DFT results

* silicon (Fd-3m, no. 227), interstitial K at the full screw dislocation core, Burgers vector 1/2⟨110⟩, line along ⟨110⟩, core structure: glide set, reconstructed with a double period, one defect per 15.4 Å of line: dielectric-dependent r²SCAN hybrid on r²SCAN geometries (remark: the same calculation in r2SCAN missed its lab check; the core shifts or is rebuilt, so it depends on the defects' spacing) defect–dislocation interaction energy at defect charge q = +1, with attraction counted as positive 5.02 eV
* indium phosphide (F-43m, no. 216), Mn on In's site at the P core of the perfect 60° dislocation, Burgers vector 1/2⟨110⟩, line along ⟨110⟩, glide plane (111), core structure: glide set, with a 5/7 ring and a single period, one defect per 16.7 Å of line: DFT-r2SCAN (remark: this method missed its lab check in Si; the core shifts or is rebuilt, so it depends on the defects' spacing) defect–dislocation interaction energy at defect charge q = 0, with attraction counted as positive 0.91 eV
* silicon carbide (P6_3mc, no. 186), tin on the silicon sublattice at a threading edge dislocation with b = 1/3⟨11-20⟩, 4H, Burgers vector b = 1/3⟨11-20⟩, dislocation line ∥ [0001], (1-100) glide plane, most stable core found, one defect every 10.1 Å along the dislocation: DFT-r2SCAN (remark: this method missed its lab check in Si; may not be converged with the cell's size; a better reconstructed core would probably bind less) defect–dislocation interaction energy at defect charge q = 0, with attraction counted as positive 2.47 eV
* gallium arsenide (F-43m, no. 216), substitutional Si on the Ga site at the Ga core of a Lomer dislocation, Burgers vector 1/2⟨110⟩, line along ⟨110⟩, glide plane (001), core structure: 5/7 ring, one defect per 16.0 Å of line: DFT-r2SCAN (remark: this method missed its lab check in Si; the clean dislocation would itself be charged; includes the potential of a charged line, which depends on the cell; the crystal between the cell's cores is strongly sheared) defect–dislocation interaction energy at defect charge q = +1, with attraction counted as positive 1.01 eV